First-principles data

crystal, space group, functional, mean interband ε2 from 800 to 2500 nm
Zr2AgIn, I4/mmm, r2SCAN, 26
AlRh₃Fe₂, Cmmm, r2SCAN, 24
Mg4Ga2N, I41/amd, r2SCAN, 16
PtRhFe, Cmcm, r2SCAN, 57